First-principles data

Compound & System & Method & Remark & Result \\
\hline
sulfur ingress at the (110) face of tantalum & 1.6 S atoms/nm², from the lowest-energy site within 2.15 Å below the surface to the lowest-energy site at a depth of 2.15–4.3 Å & RPBE + harmonic transition-state theory on rescaled rev-vdW-DF2 geometries and vibrations & not checked against measurements; a host atom moved far off its site; the saddle leads to a state with a displaced host atom & log10 of the rate coefficient in 1/s at 200 °C -6.9; log10 of the rate coefficient in 1/s at 300 °C -3.5; log10 of the rate coefficient in 1/s at 400 °C -1.1 \\
amorphous multicomponent oxide with In, Ga and Zn cations in a mole ratio of 3:2:1 & O atom (bonded to 2 In and 1 Ga; 2.78 Å from the defect) at an O vacancy holding two H (charge +2; as one H on metal and a hydroxyl; the missing O was bonded to 2 In and 2 Ga; nearest metals Ga at 1.7 Å, In at 2.3 Å, In at 2.4 Å, Ga at 2.6 Å and In at 3.5 Å) & HSE06 on r2SCAN geometries & such values missed their lab check; a learned potential made the glass & ¹⁷O quadrupolar coupling constant C_Q 6.34 MHz \\